Computed values

Within PBEsol, the (0001) surface plane of hcp Tb [#194] (5.8 Å film) (remark: not the ground state; doubtful: the run may have ended in a false, metastable or unconverged electronic or spin state) is found to have a workfunction of 3.58 eV. Experimentally, Tb (P63/mmc) has a work function of 3.1 eV.